First-principles data

Crystal, System, Theory, Remark, ΔEB(O 1s) with respect to the pristine-film O average [eV]
a-In-Ga-O (cation ratio In:Ga = 1:5), "O atom (neighbours Ga at 1.80 Å (which has 4 O), Ga at 1.92 Å (5 O), In at 2.10 Å (5 O); 2.4 Å from the defect) at an O vacancy holding one H (charge -1; as H on metal; the missing O was bonded to 1 In and 2 Ga; nearest metals Ga at 1.6 Å, In at 1.7 Å, Ga at 2.2 Å, Ga at 3.3 Å and In at 3.4 Å)", r²SCAN ΔSCF, "not checked against measurements; a learned potential made the glass; metals trap two of the electrons, and in HSE06 such forms are almost never as stable as charge +1; includes a lasting rearrangement of the glass; without the cell's charged background, about 0.2 eV higher per unit of positive charge", -0.54